{"formula": "zinc-blende GeSi", "case": "Ir on the Si site", "xc": "r2SCAN", "d_min(Ir–Ge), q = -1 [Å]": 2.34, "off-center displacement of Ir (charge state -1) [Å]": 0.22}